Calculated properties

According to ωB97M-V/C-PCM//B3LYP-D4, the wet-etch step in which aqueous H2O2 breaks the Si-O bond of the SiO2 cluster model Si(OSiH3)F2-OSiH3 while keeping its own O-O bond (3 further explicit waters, etchant at 1 mol/L, an alternative to the lowest path found, associative path) (remark: this method missed its lab check) has a Gibbs energy of activation at 25 °C taken as the largest increase from the reactants or any preceding minimum of 78.6 kJ/mol.

At the DLPNO-CCSD(T)/CBS//B3LYP-D4 plus ωB97M-V/SMD solvation level, the aqueous cleavage of the Si-Si bond of Si(SiH3)(NH2)(OH)-SiH3 (a cluster model of silicon with nitrogen) by OH⁻ (3 further explicit waters, etchant at 1 mol/L, associative path) (remark: this method missed its lab check) shows a Gibbs energy of activation at 25 °C taken as the largest increase from the reactants or any preceding minimum of 55.1 kJ/mol and a log10(k_Eyring/s⁻¹) per bond at 25 °C with 1 mol/L etchant of 3.1.

At the ωB97M-V/SMD//B3LYP-D4 level, the aqueous cleavage of the Si-Ge bond of SiH2(OH)-Ge(GeH3)3 (a cluster model of SiGe) by OH⁻ (3 further explicit waters, etchant at 1 mol/L, an alternative to the lowest path found, direct path with no adduct) (remark: this method missed its lab check; ωB97M-V's barriers for Ge and SiGe are far above those from measured etch rates) shows a Gibbs energy of activation at 25 °C taken as the largest increase from the reactants or any preceding minimum of 62.4 kJ/mol.

According to PBE0-D3(BJ)/SMD//B3LYP-D4, Si cluster model Si(SiH3)F2-SiH3 undergoing Si-Si oxidation by aqueous peroxyacetic acid (3 further explicit waters, etchant at 1 mol/L, multistep oxidation) (remark: this method missed its lab check) has a Gibbs energy of activation at 25 °C taken as the largest increase from the reactants or any preceding minimum of 45.7 kJ/mol and a log10(k_Eyring/s⁻¹) per bond at 25 °C with 1 mol/L etchant of 4.8.

At the LC-ωPBE-D3(BJ)/SMD//B3LYP-D4 level, the aqueous cleavage of the Si-O bond of SiF2-O in the ring SiF2O(SiH2O)3 (a cluster model of SiO2) by HF with H3O⁺ (3 further explicit waters, etchant at 1 mol/L, its parts already together, associative path) (remark: this method missed its lab check) shows a Gibbs energy of activation at 25 °C taken as the largest increase from the reactants or any preceding minimum of 57.9 kJ/mol and a log10(k_Eyring/s⁻¹) per bond at 25 °C with 1 mol/L pre-associated etchant of 2.6.

At the PBE0-D3(BJ)/SMD//B3LYP-D4 level, the aqueous cleavage of the Si-N bond of Si(OPO(OH)2)(OH)2-NHSiH3 (a cluster model of nitride in phosphoric acid) by acid hydrolysis with H3O⁺ (3 further explicit waters, etchant at 1 mol/L, associative path) (remark: this method missed its lab check; ωB97M-V's Si-N barriers are far below those from measured etch rates) shows a Gibbs energy of activation at 25 °C taken as the largest increase from the reactants or any preceding minimum of 20.8 kJ/mol and a log10(k_Eyring/s⁻¹) per bond at 25 °C with 1 mol/L etchant of 9.1.

At the ωB97M-V/C-PCM//B3LYP-D4 level, the aqueous cleavage of the Si-N bond of Si(OH)2-NH in the ring Si(OH)2NH(SiH2NH)3 (a cluster model of silicon nitride) by F⁻ (3 further explicit waters, etchant at 1 mol/L, an alternative to the lowest path found, associative path) (remark: this method missed its lab check; ωB97M-V's Si-N barriers are far below those from measured etch rates) shows a Gibbs energy of activation at 25 °C taken as the largest increase from the reactants or any preceding minimum of 75.4 kJ/mol.

According to ωB97M-V/C-PCM//B3LYP-D4, the breaking of the silicon-silicon bond in SiH2(OH)-SiH3 (a molecular model of silicon) by the HF2⁻ ion in water (3 further explicit waters, etchant at 1 mol/L, associative path) (remark: this method missed its lab check) has a Gibbs energy of activation at 25 °C taken as the largest increase from the reactants or any preceding minimum of 59.2 kJ/mol and a log10(k_Eyring/s⁻¹) per bond at 25 °C with 1 mol/L etchant of 2.4.

According to ωB97M-V/SMD//B3LYP-D4, the cleavage of the Ge–Si bond by aqueous HF2⁻ in the Ge(SiH3)(OH)2-SiH3 cluster model of SiGe (no further explicit waters, etchant at 1 mol/L, associative path) (remark: this method missed its lab check; with so few waters the separated reactants lie too high, so the etchant seems too reactive; ωB97M-V's barriers for Ge and SiGe are far above those from measured etch rates) has a Gibbs energy of activation at 25 °C taken as the largest increase from the reactants or any preceding minimum of 115.9 kJ/mol, a log10(k_Eyring/s⁻¹) per bond at 25 °C with 1 mol/L etchant of -7.5 and a log10 of the dilute-limit bimolecular TST rate constant per bond in M⁻¹ s⁻¹ at 25 °C of -7.5.

According to ωB97M-V/C-PCM//B3LYP-D4, the aqueous cleavage of the Si-F bond of Si(SiH3)3-F (a cluster model of silicon after a halogen's etch) by acid hydrolysis with H3O⁺ (no further explicit waters, etchant at 1 mol/L, direct path with no adduct) (remark: this method missed its lab check; with so few waters the separated reactants lie too high, so the etchant seems too reactive) has a Gibbs energy of activation at 25 °C taken as the largest increase from the reactants or any preceding minimum of 162.6 kJ/mol and a log10(k_Eyring/s⁻¹) per bond at 25 °C with 1 mol/L etchant of -15.7.

According to LC-ωPBE-D3(BJ)/SMD//B3LYP-D4, the HF-assisted Si(NHSiH3)2(OH)-NHSiH3 + H2O reaction (aqueous Si–N cleavage, silicon nitride cluster model) (3 further explicit waters, etchant at 1 mol/L, associative path) (remark: this method missed its lab check; ωB97M-V's Si-N barriers are far below those from measured etch rates) has a Gibbs energy of activation at 25 °C taken as the largest increase from the reactants or any preceding minimum of 65.2 kJ/mol and a log10(k_Eyring/s⁻¹) per bond at 25 °C with 1 mol/L etchant of 1.4.

At the LC-ωPBE-D3(BJ)/SMD//B3LYP-D4 level, the aqueous cleavage of the Si-N bond of Si(OH)3-NH2 (a cluster model of silicon nitride) by two HF (3 further explicit waters, etchant at 1 mol/L, its parts already together, associative path) (remark: this method missed its lab check; ωB97M-V's Si-N barriers are far below those from measured etch rates) shows a Gibbs energy of activation at 25 °C taken as the largest increase from the reactants or any preceding minimum of 22.0 kJ/mol and a log10(k_Eyring/s⁻¹) per bond at 25 °C with 1 mol/L pre-associated etchant of 8.9.

According to r2SCAN-D4/SMD//B3LYP-D4, the aqueous-phase reaction of HF2⁻ and NH4⁺ with the silicon cluster model Si(SiH3)F2-SiH3 that breaks the Si–Si bond (3 further explicit waters, etchant at 1 mol/L, its parts already together, associative path) (remark: this method missed its lab check; rough, as its top isn't a saddle; B3LYP-D4 and ωB97M-V disagree, so the saddle may be misplaced) has a Gibbs energy of activation at 25 °C taken as the largest increase from the reactants or any preceding minimum of 65.1 kJ/mol and a log10(k_Eyring/s⁻¹) per bond at 25 °C with 1 mol/L pre-associated etchant of 1.4.

At the PBE0-D3(BJ)/SMD//B3LYP-D4 level, the breaking of the silicon-silicon bond in SiH2(OH)-SiH(SiH3)2 (a molecular model of silicon) by the HF2⁻ ion in water (3 further explicit waters, etchant at 1 mol/L, associative path) (remark: this method missed its lab check) shows a Gibbs energy of activation at 25 °C taken as the largest increase from the reactants or any preceding minimum of 56.4 kJ/mol and a log10(k_Eyring/s⁻¹) per bond at 25 °C with 1 mol/L etchant of 2.9.

According to LC-ωPBE-D3(BJ)/SMD//B3LYP-D4, the OH⁻-induced splitting of the Y–O bond in a water-solvated yttrium silicate cluster (Y(OH)2(H2O)-OSi(OH)3) (3 further explicit waters, etchant at 1 mol/L, hydrolysis) (remark: this method missed its lab check; the metal has fewer neighbors than in many solids, so may react far more easily than its film; the metal may hold too few waters; ωB97M-V's barriers on metals are below measured ones; forms with a further bridge, which can be much lower, were left out) has a Gibbs energy of activation at 25 °C taken as the largest increase from the reactants or any preceding minimum of 32.9 kJ/mol and a log10(k_Eyring/s⁻¹) per bond at 25 °C with 1 mol/L etchant of 7.0.

According to r2SCAN-D4/SMD//B3LYP-D4, HF-induced splitting of Si(NH2)3-NHSi(CH3)3 (SiCN model cluster) at its Si–N bond with H3O⁺ as co-reactant under aqueous conditions (3 further explicit waters, etchant at 1 mol/L, its parts already together, associative path) (remark: this method missed its lab check; probably overstates the barrier, as another protonated group would leave first; ωB97M-V's Si-N barriers are far below those from measured etch rates) has a Gibbs energy of activation at 25 °C taken as the largest increase from the reactants or any preceding minimum of 52.1 kJ/mol and a log10(k_Eyring/s⁻¹) per bond at 25 °C with 1 mol/L pre-associated etchant of 3.7.

At the PBE0-D3(BJ)/SMD//B3LYP-D4 level, H2F3⁻-mediated Si–N bond breaking in the Si(NHSiH3)2(OH)-NHSiH3 cluster model of silicon nitride in water (3 further explicit waters, etchant at 1 mol/L, an alternative to the lowest path found, associative path) (remark: this method missed its lab check; ωB97M-V's Si-N barriers are far below those from measured etch rates) shows a Gibbs energy of activation at 25 °C taken as the largest increase from the reactants or any preceding minimum of 50.5 kJ/mol.

At the r2SCAN-D4/SMD//B3LYP-D4 level, the aqueous cleavage of the Si-O bond of SiH2(OH)-OSiH3 (a cluster model of hydrogen silsesquioxane) by water (helped by H3PO4) (3 further explicit waters, etchant at 1 mol/L, associative path) (remark: this method missed its lab check) shows a Gibbs energy of activation at 25 °C taken as the largest increase from the reactants or any preceding minimum of 58.1 kJ/mol and a log10(k_Eyring/s⁻¹) per bond at 25 °C with 1 mol/L etchant of 2.6.

According to ωB97M-V/C-PCM//B3LYP-D4, the oxidative reaction of CH3C(O)OOH with the Si–H bond of SiH2(SiH3)–H (a molecular model of silicon) in aqueous medium (3 further explicit waters, etchant at 1 mol/L, an alternative to the lowest path found, one-step oxidation) (remark: this method missed its lab check; probably too high, as this functional overestimates saddles with a long O-O bond) has a Gibbs energy of activation at 25 °C taken as the largest increase from the reactants or any preceding minimum of 156.6 kJ/mol.

According to PBE0-D3(BJ)/SMD//B3LYP-D4, the breaking of the silicon-silicon bond in SiH2(OH)-SiF3 (a molecular model of silicon) by liquid water (3 further explicit waters, in pure water, associative path) (remark: this method missed its lab check) has a Gibbs energy of activation at 25 °C taken as the largest increase from the reactants or any preceding minimum of 52.8 kJ/mol and a log10 of the reaction rate per bond in 1/s from the Eyring equation for pure water at 25 °C of 3.5.

According to ωB97M-V/C-PCM//B3LYP-D4, Si–N bond cleavage by F⁻ in the silicon nitride cluster model Si(OH)3-NHSiF3 in aqueous solution (3 further explicit waters, etchant at 1 mol/L, associative path) (remark: this method missed its lab check; ωB97M-V's Si-N barriers are far below those from measured etch rates) has a Gibbs energy of activation at 25 °C taken as the largest increase from the reactants or any preceding minimum of 64.2 kJ/mol and a log10(k_Eyring/s⁻¹) per bond at 25 °C with 1 mol/L etchant of 1.5.

At the PBE0-D3(BJ)/SMD//B3LYP-D4 level, Si-N bond breaking by HF(aq) in SiCN modeled as a Si(CH2SiH3)(OH)2-NHSiH3 cluster (3 further explicit waters, etchant at 1 mol/L, associative path) (remark: this method missed its lab check; ωB97M-V's Si-N barriers are far below those from measured etch rates) shows a Gibbs energy of activation at 25 °C taken as the largest increase from the reactants or any preceding minimum of 55.2 kJ/mol and a log10(k_Eyring/s⁻¹) per bond at 25 °C with 1 mol/L etchant of 3.1.

At the PBE0-D3(BJ)/SMD//B3LYP-D4 level, the aqueous cleavage of the Si-O bond of Si(OSi(OH)3)2(OH)-OSi(OH)3 (a cluster model of SiO2) by HF2⁻ (3 further explicit waters, etchant at 1 mol/L, an alternative to the lowest path found, associative path) (remark: this method missed its lab check) shows a Gibbs energy of activation at 25 °C taken as the largest increase from the reactants or any preceding minimum of 61.8 kJ/mol.

At the r2SCAN-D4/SMD//B3LYP-D4 level, the aqueous cleavage of the Si-O bond of Si(OH)3-OHf(OH)3 (a cluster model of a silicate of Hf) by HF with H3O⁺ (3 further explicit waters, etchant at 1 mol/L, its parts already together, associative path) (remark: this method missed its lab check; the metal has fewer neighbors than in many solids, so may react far more easily than its film; the metal may hold too few waters; forms with a further bridge, which can be much lower, were left out) shows a Gibbs energy of activation at 25 °C taken as the largest increase from the reactants or any preceding minimum of 56.0 kJ/mol and a log10(k_Eyring/s⁻¹) per bond at 25 °C with 1 mol/L pre-associated etchant of 3.0.